Computed values

RP Ba$_{2}$HfO$_{4}$, SG I4/mmm, stress = 0, ideal RP axes a ≤ b / LDA (remark: this method missed its lab check) / length of lattice vector a: 4.115 angstrom / unit-cell dimension b: 4.115 angstrom / lattice constant c: 13.222 angstrom / V$_{cell}$/Z: 111.95 Å3
LuZnSn2 (space group P4/nmm) / r²SCAN / length of lattice vector a: 4.285 angstrom / lattice constant c: 9.696 angstrom
AlN, layered hexagonal, buckling suppressed by constraint, Y dopant on 16.7% of cation sites, epitaxially strained to the (0001) plane of the wurtzite phase at -1% biaxial strain, single Al$_{40}$Y$_{8}$N$_{48}$ SQS / GGA-PBEsol (remark: not checked against measurements) / unit-cell dimension a: 3.198 angstrom / c: 4.704 angstrom
polar orthorhombic (Pca21) Hf0.5Zr0.5O2 with Be on 6.25% of the cation sites and compensating vacancies on 3.12% of the O sites, stress-free, one quasi-random Hf15Zr15Be2O62 cell / r²SCAN (remark: not checked against measurements) / unit-cell dimension a: 5.257 angstrom / cell length b: 5.048 angstrom / c: 5.093 angstrom